First-principles data

Ag1 Cl6 Cu1 In1 [C2, #5] by r²SCAN → net magnetic moment μ 0.11 μB per atom